Fe3Mn5Nb8 [Pm-3m] / SevenNet-l3i5 (machine-learned potential) / E_mix (ref. NbMn and NbFe, both Pm-3m) -6.818 meV per atom / Poisson's ratio (Voigt–Reuss–Hill average) 0.409 / polycrystalline longitudinal sound velocity 5.284 km/s / transverse elastic wave velocity in the polycrystal 2.074 km/s / θD from the mean sound velocity 287.8 K
Nb4MnFe3 [Im-3m] / mBEEF (remark: doubtful: it includes the strain energy of another functional's geometry) / E_mix (ref. NbMn and NbFe, both Pm-3m) 10.98 meV per atom
Nb8Mn3Fe5 [Pm-3m] / SevenNet-l3i5 (machine-learned potential) / E_mix (ref. NbMn and NbFe, both Pm-3m) -19.61 meV per atom / Poisson's ratio (Voigt–Reuss–Hill average) 0.411 / polycrystalline longitudinal sound velocity 5.361 km/s / transverse elastic wave velocity in the polycrystal 2.082 km/s / θD from the mean sound velocity 289.0 K